Computed values

formula, case, method, remark, nuclear quadrupole coupling constant C_Q of ¹⁷O [MHz], EFG asymmetry parameter η
low-density a-InGaZnO4 (ρ = 5.24 g/cm³), "O atom (bonded to 3 In and 1 Zn; 3.21 Å from the defect) at an O vacancy (charge 0; the missing O was bonded to 2 In and 1 Zn; nearest metals In at 1.6 Å, In at 1.7 Å, Zn at 2.2 Å, Ga at 3.2 Å and Zn at 3.3 Å)", r²SCAN, such values missed their lab check; a learned potential made the glass, 2.22, 0.68